According to r2SCAN+rVV10, monoclinic (P21/c) HfO2 with Y on 12.5% of the cation sites and compensating vacancies on 3.12% of the O sites (clamped to the polar phase's (001) plane at 0% biaxial strain, in its own lowest orientation, one quasi-random Hf28Y4O62 cell) (remark: not checked against measurements) has a tr(ε^S)/3 (static, relative) of 17.0, a static εzz at fixed strain, z along the film normal, the long axis along z and the twofold axis normal to z of 14.9, a mean high-frequency relative permittivity of 4.47, a smallest principal component of the clamped static dielectric tensor of 14.7, an intermediate principal low-frequency dielectric constant at constant strain, ionic plus electronic of 17.8 and a largest eigenvalue of the static dielectric tensor at fixed strain of 18.4.

According to HSE06, polar orthorhombic (Pca21) HfO2 with Er on 6.25% of the cation sites and compensating vacancies on 1.56% of the O sites (stress-free, one quasi-random Hf30Er2O63 cell) has a tr(ε^S)/3 (static, relative) of 20.9, an ε11^S (static, a = long axis) of 18.4, an ε22^S (static) of 22.1 and a clamped static relative permittivity along the polar axis c of 22.1.

According to LDA, the P21/c monoclinic phase of Hf0.5Zr0.5O2 with Cd dopants at 9.38% of cation sites and charge-neutralizing O vacancies at 4.69% of sites (zero external stress, random alloy modelled by one Zr15Hf14Cd3O61 SQS) has a tr(ε^S)/3 (static, relative) of 18.6, a smallest principal component of the clamped static dielectric tensor of 16.3, an intermediate principal low-frequency dielectric constant at constant strain, ionic plus electronic of 19.1 and a largest eigenvalue of the static dielectric tensor at fixed strain of 20.4.

According to GGA-PBEsol, perovskite SrTiO3 with 1 Ba for Sr in 4 formula units ((110) film clamped to the lattice of SrRuO3, space group Pm, pseudocubic axes a ≤ b, single domain at 0 K and fixed strain) (remark: the same calculation in r2SCAN+rVV10 missed its lab check; functionals disagree over twofold along one direction; functionals give different space groups; for one orientation of the dopants; the cell is polar, so this may be a frozen ferroelectric's response; omits the quantum motion that keeps real SrTiO3 non-polar) has a mean zero-frequency dielectric permittivity ε(0) of 252, an out-of-plane static dielectric constant of 108, a zero-frequency relative permittivity along a of 132, a static permittivity in the b direction of 132 and a c-axis static dielectric constant of 492.

According to GGA-PBEsol, tetragonal (P42/nmc) HfO2 with Mg on 3.12% of the cation sites and compensating vacancies on 1.56% of the O sites (clamped to the polar phase's (111) plane at -3% biaxial strain, in its own lowest orientation, one quasi-random Hf31MgO63 cell) (remark: the same calculation in r2SCAN+rVV10 missed its lab check; the tetragonal cell is distorted, and is tetragonal only on average) has a tr(ε^S)/3 (static, relative) of 19.4, a clamped out-of-plane static dielectric constant, with the fourfold axis tilted about 55° from the normal of 15.6, a smallest principal component of the clamped static dielectric tensor of 15.4, an intermediate principal low-frequency dielectric constant at constant strain, ionic plus electronic of 18.6 and a largest eigenvalue of the static dielectric tensor at fixed strain of 24.3.

At the HSE06 level, P42/nmc-phase ZrO2 with 6.25% La cation substitution, charge-compensated by vacancies on 1.56% of O sites, plus uncompensated vacancies on another 3.12% of O sites (zero external stress, random alloy modelled by one Zr30La2O61 SQS) (remark: the same calculation in r2SCAN+rVV10 missed its lab check) shows a tr(ε^S)/3 (static, relative) of 50.6, a smallest principal component of the clamped static dielectric tensor of 21.8, an intermediate principal low-frequency dielectric constant at constant strain, ionic plus electronic of 54.0 and a largest eigenvalue of the static dielectric tensor at fixed strain of 76.2.

At the r2SCAN+rVV10 level, tungsten-doped tetragonal HfO2 (P42/nmc), 12.5% of cation sites occupied by W, with compensating vacancies on 6.25% of cation sites (zero external stress, random alloy modelled by one Hf26W4O64 SQS) (remark: this method missed its lab check; the tetragonal cell is distorted, and is tetragonal only on average) shows a tr(ε^S)/3 (static, relative) of 27.2, a smallest principal component of the clamped static dielectric tensor of 23.6, an intermediate principal low-frequency dielectric constant at constant strain, ionic plus electronic of 28.2 and a largest eigenvalue of the static dielectric tensor at fixed strain of 29.9.

At the r2SCAN+rVV10 level, P21/c Hf0.5Zr0.5O2 (epitaxially strained to the (001) plane of the polar phase at +1% biaxial strain, in its own lowest-energy orientation, single Hf16Zr16O64 SQS) (remark: not checked against measurements) shows a tr(ε^S)/3 (static, relative) of 19.2, a static εzz at fixed strain, z along the film normal, the long axis along z and the twofold axis normal to z of 15.8, a mean high-frequency relative permittivity of 4.77, a smallest principal component of the clamped static dielectric tensor of 15.5, an intermediate principal low-frequency dielectric constant at constant strain, ionic plus electronic of 20.6 and a largest eigenvalue of the static dielectric tensor at fixed strain of 21.5.

At the LDA level, rutile TiO2 (film orientation: (001), strain: 25% of full match to RhO2, space group: P42/mnm, axes: ideal rutile cell with a ≤ b, single domain, temperature: 0 K, fixed strain) (remark: the same calculation in r2SCAN+rVV10 missed its lab check; functionals disagree over twofold along one direction; undoped rutile TiO2 comes out much too soft) shows a mean zero-frequency dielectric permittivity ε(0) of 205, an out-of-plane static dielectric constant of 276, a zero-frequency relative permittivity along a of 169, a static permittivity in the b direction of 169 and a c-axis static dielectric constant of 276.

At the LDA level, rutile TiO2 ((001) film clamped to the lattice of IrO2, space group P42/mnm, the ideal rutile cell's axes a ≤ b, single domain at 0 K and fixed strain) (remark: the same calculation in r2SCAN+rVV10 missed its lab check; undoped rutile TiO2 comes out much too soft) shows a mean zero-frequency dielectric permittivity ε(0) of 165, an out-of-plane static dielectric constant of 208, a zero-frequency relative permittivity along a of 143, a static permittivity in the b direction of 143 and a c-axis static dielectric constant of 208.

At the r²SCAN level, monoclinic (P21/c) HfO2 with Cr on 12.5% of the cation sites and compensating vacancies on 3.12% of the O sites (stress-free, one quasi-random Hf28Cr4O62 cell) shows a tr(ε^S)/3 (static, relative) of 16.9, a smallest principal component of the clamped static dielectric tensor of 14.5, an intermediate principal low-frequency dielectric constant at constant strain, ionic plus electronic of 17.5 and a largest eigenvalue of the static dielectric tensor at fixed strain of 18.6.

At the LDA level, a periodic (100) heterostructure of rutile-structured TiO2 and SiO2 (2 and 2 cation planes in turn, stress-free, space group Pmn21, the ideal rutile cell's axes, single domain at 0 K and fixed strain) (remark: the same calculation in r2SCAN+rVV10 missed its lab check; undoped rutile TiO2 comes out much too soft) shows a mean zero-frequency dielectric permittivity ε(0) of 39.2, an out-of-plane static relative permittivity of 21.0, a zero-frequency relative permittivity along a of 21.0, a static permittivity in the b direction of 23.3 and a c-axis static dielectric constant of 73.3.

At the GGA-PBEsol level, the P21/c monoclinic phase of ZrO2 with Nd dopants at 6.25% of cation sites and charge-neutralizing O vacancies at 1.56% of sites (epitaxially strained to the (111) plane of the polar phase at 0% biaxial strain, in its own lowest-energy orientation, single Zr30Nd2O63 SQS) (remark: not checked against measurements) shows a tr(ε^S)/3 (static, relative) of 22.8, a clamped out-of-plane static dielectric constant, long axis tilted ~55° and 2-fold axis ~55° from the film normal, the normal lying within the obtuse angle of 24.3, a mean high-frequency relative permittivity of 5.49, a smallest principal component of the clamped static dielectric tensor of 20.8, an intermediate principal low-frequency dielectric constant at constant strain, ionic plus electronic of 22.4 and a largest eigenvalue of the static dielectric tensor at fixed strain of 25.0.

According to LDA, perovskite GdScO3 ((001) film at +1% biaxial strain, space group P21/m, pseudocubic axes a ≤ b, single domain at 0 K and fixed strain) (remark: not checked against measurements) has a mean zero-frequency dielectric permittivity ε(0) of 24.7, an out-of-plane static dielectric constant of 22.0, a zero-frequency relative permittivity along a of 24.6, a static permittivity in the b direction of 27.6 and a c-axis static dielectric constant of 21.9.

At the r2SCAN+rVV10 with PBEsol's Born charges and ε∞ level, the perovskite phase of SrZrO3 (biaxially strained (001) film, ε = +3%, Pnma structure, apc ≤ bpc, single domain, clamped (constant strain), T = 0 K) (remark: not checked against measurements) shows a mean zero-frequency dielectric permittivity ε(0) of 60.3, an out-of-plane static dielectric constant of 31.0, a zero-frequency relative permittivity along a of 75.0, a static permittivity in the b direction of 75.0 and a c-axis static dielectric constant of 31.0.

According to LDA, Zn-Mo co-doped m-ZrO2 (P21/c), 3.12 cat% Zn and 3.12 cat% Mo (zero external stress, random alloy modelled by one Zr30ZnMoO64 SQS) has a tr(ε^S)/3 (static, relative) of 20.6, a smallest principal component of the clamped static dielectric tensor of 16.8, an intermediate principal low-frequency dielectric constant at constant strain, ionic plus electronic of 21.5 and a largest eigenvalue of the static dielectric tensor at fixed strain of 23.4.

According to r²SCAN, tungsten-doped tetragonal Hf0.5Zr0.5O2 (P42/nmc), 6.25% of cation sites occupied by W, with compensating vacancies on 3.12% of cation sites (zero external stress, random alloy modelled by one Zr15Hf14W2O64 SQS) (remark: the same calculation in r2SCAN+rVV10 missed its lab check; the tetragonal cell is distorted, and is tetragonal only on average) has a tr(ε^S)/3 (static, relative) of 44.9, a smallest principal component of the clamped static dielectric tensor of 24.8, an intermediate principal low-frequency dielectric constant at constant strain, ionic plus electronic of 38.8 and a largest eigenvalue of the static dielectric tensor at fixed strain of 71.1.

According to LDA, polar orthorhombic (Pca21) HfO2 with Lu on 6.25% of the cation sites and Nb on 6.25% of the cation sites (zero external stress, random alloy modelled by one Hf28Lu2Nb2O64 SQS) has a tr(ε^S)/3 (static, relative) of 21.9, an ε11^S (static, a = long axis) of 19.8, an ε22^S (static) of 24.4 and a clamped static relative permittivity along the polar axis c of 21.6.

At the r²SCAN level, polar orthorhombic (Pca21) ZrO2 with Gd on 12.5% of the cation sites and Ta on 12.5% of the cation sites (stress-free, one quasi-random Zr24Gd4Ta4O64 cell) shows a tr(ε^S)/3 (static, relative) of 28.6, an ε11^S (static, a = long axis) of 22.8, an ε22^S (static) of 31.0 and a clamped static relative permittivity along the polar axis c of 32.0.

According to GGA-PBEsol, In/F co-doped SrTiO3 perovskite (1 In replacing Ti and 1 F replacing O per 8 f.u.) (most favorable arrangement found, cell and ions relaxed, space group P1, pseudo-cubic axes with a ≤ b ≤ c, monodomain fixed-strain response at 0 K) (remark: the same calculation in r2SCAN+rVV10 missed its lab check; the cell is polar, so this may be a frozen ferroelectric's response; omits the quantum motion that keeps real SrTiO3 non-polar) has a mean zero-frequency dielectric permittivity ε(0) of 91.9, a zero-frequency relative permittivity along a of 117, a static permittivity in the b direction of 97.4 and a c-axis static dielectric constant of 60.8.

At the LDA level, anatase TiO2 with 1 Mg for Ti and 1 O vacancy in 8 formula units (lowest arrangement found, stress-free, space group Cm, the ideal anatase cell's axes a ≤ b, single domain at 0 K and fixed strain) (remark: the same calculation in r2SCAN+rVV10 missed its lab check; the anatase cell is probably only metastable; the cell is polar, so this may be a frozen ferroelectric's response) shows a mean zero-frequency dielectric permittivity ε(0) of 43.7, a zero-frequency relative permittivity along a of 35.0, a static permittivity in the b direction of 76.8 and a c-axis static dielectric constant of 19.3.

At the GGA-PBEsol level, rutile TiO2 with 1 Ti replaced by Al and 1 by Ta in a supercell of 8 formula units (most stable arrangement found, (110)-oriented film, +2% in-plane biaxial strain, P1 symmetry, axes of the ideal rutile cell, a ≤ b, monodomain, clamped-cell response at 0 K) (remark: the same calculation in r2SCAN+rVV10 missed its lab check; for one orientation of the dopants; the cell is polar, so this may be a frozen ferroelectric's response; undoped rutile TiO2 comes out much too soft) shows a mean zero-frequency dielectric permittivity ε(0) of 166, an out-of-plane static dielectric constant of 132, a zero-frequency relative permittivity along a of 111, a static permittivity in the b direction of 167 and a c-axis static dielectric constant of 221.

At the LDA level, perovskite SrHfO3 with 1 Mg_Hf and 2 Ta_Hf substitutions in 8 formula units (lowest arrangement found, stress-free, space group P-1, pseudocubic axes a ≤ b ≤ c, single domain at 0 K and fixed strain) (remark: the same calculation in r2SCAN+rVV10 missed its lab check) shows a mean zero-frequency dielectric permittivity ε(0) of 31.1, a zero-frequency relative permittivity along a of 31.7, a static permittivity in the b direction of 32.0 and a c-axis static dielectric constant of 29.5.

According to GGA-PBEsol, polar orthorhombic (Pca21) ZrO2 ((001) film at +3% biaxial strain) (remark: not checked against measurements) has a tr(ε^S)/3 (static, relative) of 30.8, an out-of-plane static dielectric constant at fixed strain of 31.0, a mean high-frequency relative permittivity of 5.51, an ε11^S (static, a = long axis) of 24.0, an ε22^S (static) of 37.4 and a clamped static relative permittivity along the polar axis c of 31.0.